Fe2BiSbO8 (Immm)
functional: mBEEF
largest spin moment on one atom: 1.592 μB